r²SCAN predicts that Y3CoRuSi3 [Cmc21] has an atomic volume of 18.8 Å³/atom.